Calculated properties

crystal; symmetry; method; largest atomic moment [μB]; magnetisation [T]; size of the spin polarisation at Fermi level [%]; lead of parallel spins over the best other order [meV per magnetic atom]
BaAuGa; P-6m2; r2SCAN meta-GGA; 0.10; 0.00; 0.0; -15.8